DFT results

GaN, Mn atom occupying a Ga lattice site paired with a F atom occupying a N lattice site (Mn_Ga–F_N), overall spin moment 4 μB when the defect charge is 0, 5 μB when it is -1
functional: HSE06 + one-dimensional multiphonon theory
remark: one charge is never the lowest (negative U); may be a broken-symmetry spin state; it has rearranged away from the named sites; such values missed their lab check badly, and real capture can be far faster
direct multiphonon capture cross-section at 300 K (electron capture at charge 0): 5.2e-16 cm²
direct multiphonon capture cross-section at 150 K (electron capture at charge 0): 8e-18 cm²
direct multiphonon capture cross-section at 450 K (electron capture at charge 0): 2.3e-15 cm²
direct multiphonon capture coefficient at 300 K (electron capture at charge 0): 1.4e-08 cm³/s
activation energy of the capture cross-section near 300 K (electron capture at charge 0): 0.12 eV

alpha-quartz SiO2 [P3_221], Si monovacancy paired with a Zr atom occupying a Si lattice site (V_Si–Zr_Si), overall spin moment 1 μB when the defect charge is +1, 0 μB when it is 0
functional: r2SCAN + one-dimensional multiphonon theory with HSE06 coupling
remark: from an extrapolated curve; such values missed their lab check badly, and real capture can be far faster
direct multiphonon capture cross-section at 300 K (hole capture at charge 0): 4.3e-17 cm²